Calculated properties

first-order saddle point along the gas-phase silylation pathway from Rh(CH₂CHCH₂)₃ + SiH₄ to Rh(CH₂CHCH₂)₂(SiH₃) + CH₃CHCH₂, singlet pathway by ωB97X-D3(BJ) -> bond-forming H···C distance 1.75 Å, Mayer bond order (MBO) of the H–C bond being formed 0.28
reactant complex of the gas-phase reaction Ru(cyclo[CHCHCHCHN])(EtCp) + Si(OH)4 → Ru(cyclo[CHCHCHCHN])(OSi(OH)3) + EtCpH, singlet; second reactant: a molecular model of a silanol, in a model with no Si-H; surface modeled: silica; EtCpH: 1-ethylcyclopentadiene by ωB97X-D3(BJ) -> d(H–C) for the bond formed by the reaction 2.61 Å, Mayer bond order of the H–C bond formed in the reaction 0.00
pre-reaction complex of the gas-phase protolysis Al(C₂H₅)₃ + CH₃OH → Al(C₂H₅)₂(CH₃O) + C₂H₆, spin multiplicity 1 by ωB97X-D3(BJ) -> d(H–C) for the bond formed by the reaction 2.92 Å, Mayer bond order of the H–C bond formed in the reaction 0.00
transition state of the gas-phase silylation RhCp(CO)2 + SiH4 → Rh(SiH3)(CO)2 + CpH, singlet pathway, elementary step 2 of 2 by ωB97X-D3(BJ) -> d(H–C) for the bond formed by the reaction 1.79 Å, Mayer bond order of the H–C bond formed in the reaction 0.25
the transition state of the gas-phase reaction Hf(CH3O)3Cp + Si(OH)(NH2)3 → Hf(OSi(NH2)3)(CH3O)3 + CpH, singlet path; second reactant: a molecular model of a silanol on nitride; surface modeled: silicon nitride by ωB97X-D3(BJ) (remark: another of the model's groups binds in the highest saddle, which may lie too low) -> bond-forming H···C distance 1.38 Å, Mayer bond order (MBO) of the H–C bond being formed 0.50
reactant complex of the gas-phase protolysis Al(CH3CH(CH3)O)(CH3)2 + HCOOH → Al(CH3CH(CH3)O)(HCOO)(CH3) + CH4, spin multiplicity 1 by ωB97X-D3(BJ) -> d(H–C) for the bond formed by the reaction 1.95 Å, Mayer bond order of the H–C bond formed in the reaction 0.12
first-order saddle point on the gas-phase protolysis pathway from Ni(CH₂CHCH₂)₂ + CH₃OH to Ni(CH₂CHCH₂)(CH₃O) + CH₃CHCH₂, singlet pathway by ωB97X-D3(BJ) -> bond-forming H···C distance 1.36 Å, Mayer bond order (MBO) of the H–C bond being formed 0.56
product complex of the gas-phase protolysis Ir(C2H4)2Cp + HI → Ir(C2H4)2I + CpH, spin multiplicity 1 by ωB97X-D3(BJ) -> d(H–C) for the bond formed by the reaction 1.10 Å, Mayer bond order of the H–C bond formed in the reaction 0.95
transition state of the gas-phase protolysis RuCp2 + HCl → RuCpCl + CpH, singlet pathway by ωB97X-D3(BJ) -> bond-forming H···C distance 1.16 Å, Mayer bond order (MBO) of the H–C bond being formed 0.73
the transition state of the gas-phase protolysis NiCp2 + N2H4 → Ni(NH2NH)Cp + CpH, triplet path by ωB97X-D3(BJ) -> bond-forming H···C distance 1.19 Å, Mayer bond order (MBO) of the H–C bond being formed 0.72
the transition state of the gas-phase reaction Ru(EtCp)(dmpd) + Si(OH)(NH2)3 → Ru(OSi(NH2)3)(dmpd) + EtCpH, singlet path; second reactant: a molecular model of a silanol on nitride; surface modeled: silicon nitride; EtCpH: 1-ethylcyclopentadiene, dmpd: 2,4-dimethylpentadienyl by ωB97X-D3(BJ) (remark: another of the model's groups binds in the highest saddle, which may lie too low) -> bond-forming H···C distance 1.40 Å, Mayer bond order (MBO) of the H–C bond being formed 0.49
reactant complex of the gas-phase protolysis Ir(C2H4)2Cp + HI → Ir(C2H4)2I + CpH, spin multiplicity 1 by ωB97X-D3(BJ) -> d(H–C) for the bond formed by the reaction 2.80 Å, Mayer bond order of the H–C bond formed in the reaction 0.00
reactant complex of the gas-phase reaction CoCp(CO)2 + Si(OH)4 → Co(OSi(OH)3)(CO)2 + CpH, singlet; second reactant: a molecular model of a silanol, in a model with no Si-H; surface modeled: silica by ωB97X-D3(BJ) -> d(H–C) for the bond formed by the reaction 2.72 Å, Mayer bond order of the H–C bond formed in the reaction 0.03
reactant complex of the gas-phase protolysis Ir(EtCp)(chd) + HCOOH → Ir(HCOO)(chd) + EtCpH, singlet; EtCpH: 1-ethylcyclopentadiene, chd: 1,3-cyclohexadiene by ωB97X-D3(BJ) -> d(H–C) for the bond formed by the reaction 2.63 Å, Mayer bond order of the H–C bond formed in the reaction 0.02
the gas-phase addition WO2Cl2 + HCHO → W(HCOO)(OH)Cl2 by ωB97X-D3(BJ) -> d(H–C) of the broken bond in the product 3.54 Å, Mayer bond index for the cleaved H-C bond in the product 0.00, length of the newly formed H–O bond in the product 0.97 Å, Mayer bond order of the new H-O bond in the product 0.94, length of the newly formed C–O bond in the product 1.25 Å, Mayer bond order of the new C-O bond in the product 1.52
gas-phase reaction Al(CH3)3 + Si(NH2)(OSiH3)3 → Al(NHSi(OSiH3)3)(CH3)2 + CH4, second reactant: a molecular model of an amino group on oxide; surface modeled: silicon oxynitride by ωB97X-D3(BJ) -> r(H–C) for the bond formed in the second product 1.10 Å, MBO of the newly formed H–C bond in product 2 1.00